DFT results

Formula; Space group; Theory; Remark; Result
rhombohedral Al7P2As3Sb2; R3m; GW (G₀W₀@r2SCAN); -; computed lowest direct band-gap energy E_dir 1.657 eV
tetragonal Ba2PtH4; I4/mmm; B3PW91; -; computed lowest direct band-gap energy E_dir 2.981 eV
Ru3Ge2; P-3m1; PBEsol; -; computed band gap Eg 0.00 eV
orthorhombic MnHgS2; Pmc21; r2SCAN+rVV10; not the ground state; largest atomic spin magnetic moment 4.374 Bohr magnetons